First-principles data

compound  case  theory  remark  initial-state ΔBE(Zn 1s) vs. the Zn mean in the defect-free film [eV]  change in the atom's initial-state Zn 1s binding energy on introducing the defect [eV]
amorphous Ga-Zn oxide (Ga:Zn = 1:5)  Zn atom (bonded to 4 O; 3.98 Å from the defect) at an O vacancy (charge +2; the missing O was bonded to 1 Ga and 2 Zn; nearest metals Zn at 2.2 Å, Zn at 2.3 Å, Ga at 2.7 Å, Ga at 3.1 Å and Zn at 3.3 Å)  DFT-r2SCAN  not checked against measurements; a learned potential made the glass; includes a lasting rearrangement of the glass; without the cell's charged background, about 0.2 eV higher per unit of positive charge; with the core hole its sign may differ  0.01  0.11
gallium zinc oxide (amorphous, 1 Ga per 2 Zn)  Zn atom (bonded to 4 O; 3.88 Å from the defect) at interstitial H (charge -1; as H on metal; nearest metals Zn at 1.6 Å, Zn at 1.7 Å, Ga at 2.5 Å, Zn at 2.9 Å and Zn at 2.9 Å)  DFT-r2SCAN  not checked against measurements; a learned potential made the glass; usually not the lowest form at this charge; includes a lasting rearrangement of the glass; without the cell's charged background, about 0.2 eV higher per unit of positive charge; with the core hole its sign may differ  -0.55  0.08
indium zinc oxide (amorphous, 5 In per 1 Zn)  Zn atom (bonded to 4 O; 2.91 Å from the defect) at interstitial H (charge +1; as a hydroxyl; nearest metals In at 2.5 Å, In at 2.6 Å, In at 2.7 Å, In at 2.8 Å and Zn at 2.9 Å)  DFT-r2SCAN  not checked against measurements; a learned potential made the glass; without the cell's charged background, about 0.2 eV higher per unit of positive charge; with the core hole its sign may differ  -0.18  0.11
gallium zinc oxide (amorphous, 1 Ga per 1 Zn)  Zn atom (bonded to 5 O; to 4 O without the defect; 3.59 Å from the defect) at interstitial H (charge -1; as a hydroxyl; nearest metals Zn at 2.4 Å, Ga at 2.5 Å, Ga at 2.6 Å, Zn at 2.7 Å and Ga at 3.0 Å)  DFT-r2SCAN  not checked against measurements; a learned potential made the glass; metals trap two of the electrons; includes a lasting rearrangement of the glass; without the cell's charged background, about 0.2 eV higher per unit of positive charge; with the core hole its sign may differ  0.39  0.12
indium zinc oxide (amorphous, 2 In per 1 Zn)  Zn atom (bonded to 4 O; 3.92 Å from the defect) at an O vacancy (charge +2; the missing O was bonded to 4 In and 1 Zn; nearest metals In at 2.3 Å, In at 2.3 Å, Zn at 2.4 Å, In at 2.4 Å and In at 2.5 Å)  DFT-r2SCAN  not checked against measurements; a learned potential made the glass; without the cell's charged background, about 0.2 eV higher per unit of positive charge; with the core hole its sign may differ  -0.15  -0.17
indium zinc oxide (amorphous, 1 In per 5 Zn)  Zn atom (bonded to 3 O; to 4 O without the defect; 2.28 Å from the defect) at an O vacancy holding one H (charge +1; as H on metal; the missing O was bonded to 1 In and 3 Zn; nearest metals In at 2.0 Å, Zn at 2.1 Å, Zn at 2.3 Å, Zn at 3.1 Å and Zn at 3.2 Å)  DFT-r2SCAN  not checked against measurements; a learned potential made the glass; without the cell's charged background, about 0.2 eV higher per unit of positive charge; with the core hole its sign may differ  0.82  0.70
amorphous phase of In-Ga-Zn-O with 2:1:3 cation stoichiometry  Zn atom (bonded to 4 O; 3.60 Å from the defect) at an O vacancy (charge +2; the missing O was bonded to 3 In and 1 Zn; nearest metals In at 2.2 Å, Zn at 2.4 Å, In at 2.4 Å, In at 2.5 Å and Zn at 2.8 Å)  DFT-r2SCAN  not checked against measurements; a learned potential made the glass; without the cell's charged background, about 0.2 eV higher per unit of positive charge; with the core hole its sign may differ  0.37  0.10
amorphous phase of In-Ga-Zn-O with 2:3:1 cation stoichiometry  Zn atom (bonded to 5 O; 2.76 Å from the defect) at an O vacancy holding two H (charge +2; as one H on metal and a hydroxyl; the missing O was bonded to 1 In and 2 Ga; nearest metals Ga at 1.9 Å, In at 2.1 Å, Ga at 2.5 Å, In at 3.1 Å and Ga at 3.5 Å)  DFT-r2SCAN  not checked against measurements; a learned potential made the glass; without the cell's charged background, about 0.2 eV higher per unit of positive charge; with the core hole its sign may differ  -0.50  0.11
indium zinc oxide (amorphous, 1 In per 1 Zn)  Zn atom (bonded to 4 O; 3.53 Å from the defect) at an O vacancy holding one H (charge +1; as H on metal; the missing O was bonded to 1 In and 2 Zn; nearest metals Zn at 1.8 Å, Zn at 1.9 Å, In at 2.4 Å, In at 3.4 Å and Zn at 3.5 Å)  DFT-r2SCAN  not checked against measurements; a learned potential made the glass; without the cell's charged background, about 0.2 eV higher per unit of positive charge; with the core hole its sign may differ  -0.01  -0.19
gallium zinc oxide (amorphous, 2 Ga per 1 Zn)  Zn atom (bonded to 4 O; to 5 O without the defect; 2.45 Å from the defect) at an O vacancy with one H 2.5 Å away (charge -1; as H on metal; the missing O was bonded to 2 Ga and 2 Zn; the metals nearest to the vacant site are Zn at 1.6 Å, Ga at 2.1 Å, Ga at 2.2 Å, Zn at 2.4 Å and Ga at 3.6 Å)  DFT-r2SCAN  not checked against measurements; a learned potential made the glass; metals trap two of the electrons; without the cell's charged background, about 0.2 eV higher per unit of positive charge; with the core hole its sign may differ  0.55  0.43
amorphous phase of In-Ga-Zn-O with 1:3:6 cation stoichiometry  Zn atom (bonded to 4 O; 1.98 Å from the defect) at an O vacancy (charge +2; the missing O was bonded to 1 In and 3 Zn; nearest metals Zn at 2.0 Å, Zn at 2.0 Å, In at 2.4 Å, Zn at 2.5 Å and Zn at 2.9 Å)  DFT-r2SCAN  not checked against measurements; a learned potential made the glass; without the cell's charged background, about 0.2 eV higher per unit of positive charge; with the core hole its sign may differ  -0.06  -0.07
amorphous phase of In-Ga-Zn-O with 3:1:1 cation stoichiometry  Zn atom (bonded to 3 O; 3.97 Å from the defect) at an O vacancy holding one H (charge +1; as H on metal; the missing O was bonded to 2 In and 2 Zn; nearest metals Zn at 1.9 Å, Zn at 1.9 Å, In at 2.1 Å, In at 2.5 Å and Zn at 3.7 Å)  DFT-r2SCAN  not checked against measurements; a learned potential made the glass; without the cell's charged background, about 0.2 eV higher per unit of positive charge; with the core hole its sign may differ  0.96  0.00